[rVV10] trigonal In₅Ga₃Te₄Se₄ (P3m1, trigonal), P(Se) (site 2 of 4), 1 of 12 replaced (remark: doubtful): total magnetic moment per cell = 0.333 μB, maximum spin magnetic moment on a single atom = 0.068 μB
[HSE06 hybrid DFT] theta-Al₂O₃ (C2/m, monoclinic), Mo(Al) (6-fold site), 1 of 12 replaced: calculated largest spacing between adjacent energy levels near the Fermi level = 3.822 eV, calculated HOMO-LUMO energy gap ΔEHL = 3.822 eV, total magnetic moment per cell = 3 μB [experimental value: undoped Al2O3 (θ, C2/m): band gap = 7.4 eV]
[HSE06 hybrid DFT] CaGa4O7 (C2/c), Ge substituting for Ga (site 1 of 2), 1 in 8: calculated largest spacing between adjacent energy levels near the Fermi level = 3.988 eV, calculated HOMO-LUMO energy gap ΔEHL = 0.000 eV
[HISS] orthorhombic Zr₂PtSi₂ (Immm, orthorhombic), Pt(Si)×, 35-site supercell: electronic DOS in a window of about ±0.4 eV centered on the Fermi energy = 0.394 states/eV per atom
[GGA-PBEsol] Mn5Al8 (R3m), Ti substituting for Mn (next to 8 Al and 4 Mn), 1 in 10: substitution energy = 0.0 eV
[WC] rhombohedral Ag₂NiO₂ (R3̄m, rhombohedral), N(O), dopant: N, 25%: electronic DOS in a window of about ±0.4 eV centered on the Fermi energy = 0.335 states/eV per atom, spin polarization around the Fermi energy = 25.64 %, total magnetic moment per cell = 0.464 μB, maximum spin magnetic moment on a single atom = 0.347 μB
[vdW-DF2] rhombohedral Y₅Zr₃N₈ (R3̄m, rhombohedral): electronic DOS in a window of about ±0.4 eV centered on the Fermi energy = 0.218 states/eV per atom
[GGA-PBEsol] monoclinic La₂NiAu₂ (C2/m, monoclinic): bulk modulus B0 = 79 GPa